DFT results

r²SCAN+rVV10 gives CoKO2 in I-42d a density of 3.78 g/cm³, a ΔE vs. competing phases of 33 meV per atom and an E_coh of 4.39 eV per atom. In the lab, CoKO2 (tetragonal, P4/nmm) shows a density of 3.65 g/cm³ (powder, directly measured, not X-ray density).

r2SCAN meta-GGA predicts that NaUO3 in Im-3 has a net magnetization of 0.00 μB per atom.

r²SCAN+rVV10 predicts that AlO3Sb in R-3 has a theoretical lowest direct bandgap of 3.88 eV.

PBEsol+DMFT at 600 K predicts that cadmium manganite (CdMn2O4) in I41/amd (double counting: following, kelvin: 600) has a magnetic-ion PDOS normalized to the total DOS at the poorer DMFT gap edge (0 when the gap is absent or determined by a wide band) of 61 %.

DFT (PBE) predicts that AuNa2Sb in Cmcm has a density of 5.73 g/cm³, a ΔE vs. competing phases of -68 meV per atom and an E_coh of 2.44 eV per atom.

HSE06 hybrid DFT predicts that Rb3S4Sb in Cmc21 has a theoretical lowest direct bandgap of 3.41 eV.

r2SCAN meta-GGA gives the Ir2NbRh(111) surface in P4/mmm a work function of 5.15 eV.

r2SCAN meta-GGA predicts that Au2BeGa2 in P-3m1 has a density of 10.98 g/cm³, a ΔE vs. competing phases of 135 meV per atom, an E_coh of 3.32 eV per atom and a density of states at the Fermi energy of 0.27 per eV per atom.

HSE06 hybrid DFT predicts that Cs2SiTe4Zn in C2 has a theoretical lowest direct bandgap of 2.52 eV.

HSE06 hybrid DFT predicts that Sb2SnTe4 in R3m has a theoretical VBM–CBM gap of 0.00 eV.

r²SCAN0 gives lithium trifluoroberyllate (LiBeF3) in I41/a a net magnetization of 0.00 μB per atom.

r2SCAN meta-GGA gives In2LuRh3 in P-3m1 an atomic volume of 17.0 Å3/atom.

r2SCAN meta-GGA gives AlCoNbRh in F-43m a ΔHf of -0.61 eV per atom.

r²SCAN+D3 gives Al2AsSbTe6 in Pm an atomic volume of 31.9 Å3/atom.

r²SCAN+U gives NiSc2TiO6 in R3 a ΔHf of -3.17 eV per atom.

r2SCAN meta-GGA gives Be2N3P in Cc an atomic volume of 7.8 Å3/atom.